DFT results

At the r2SCAN level, Hg substituting for In in Bi₅InLa₂ in Cmmm, orthorhombic (1 in 4) shows a substitutional energy of 0.09 eV. At the MACE-MPA-0 (machine-learned potential) level, As substituting for Si in ScCu2Si in Cmcm (1 in 8) shows a substitutional energy of -0.10 eV. According to OFR2, Pt substituting for Pd (site 3 of 3) in Zn₆Pd₅ in C2/m, monoclinic (1 in 15) (remark: doubtful: it includes the strain energy of another functional's geometry) has a substitutional energy of -0.07 eV. According to MS-PBEl, N substituting for O (next to 2 In and 1 Ir) in InIrO₄ in P2₁/c, monoclinic (1 in 16) (remark: doubtful: it includes the strain energy of another functional's geometry) has a substitutional energy of 3.53 eV. At the SevenNet-0 (machine-learned potential) level, Zr substituting for Hf in Hf2CrB6 in P-31m (1 in 6) shows a substitutional energy of 0.24 eV. At the vdW-DF2 level, Pd substituting for Ge in Y₅Ge₃ in P6₃/mcm, hexagonal (1 in 12) (remark: doubtful: it includes the strain energy of another functional's geometry) shows a substitutional energy of 0.45 eV. At the HSE06 level, C substituting for B (site 1 of 2) in AlGa₂B₂As₅ in Cm, monoclinic (1 in 12) (remark: doubtful: it includes the strain energy of another functional's geometry) shows a substitutional energy of 3.34 eV. At the MACE-MPA-0 (machine-learned potential) level, S substituting for O in SrIn₂O₄ (strontium indate) in Fd-3m, cubic (1 in 16) shows a substitutional energy of 2.45 eV. At the PET-OMAD-S (machine-learned potential) level, Zn substituting for Nb in D022 niobium trialuminide (1 in 9) shows a substitutional energy of 2.31 eV. At the r2SCAN+D3(BJ)-ATM level, As substituting for P (next to 6 Rh and 3 Ti) in RhTiP in P31m, trigonal (1 in 9) shows a substitutional energy of 0.89 eV. According to r2SCAN+rVV10, As substituting for Si (site 2 of 4) in SnSi₄ in C2/c, monoclinic (1 in 24) (remark: doubtful) has a substitutional energy of 0.16 eV. At the HSE06 level, Ge substituting for Sb (site 1 of 2) in AlIn₆P₅Sb₂ in P1, triclinic (1 in 4) (remark: doubtful: it includes the strain energy of another functional's geometry) shows a substitutional energy of 0.89 eV.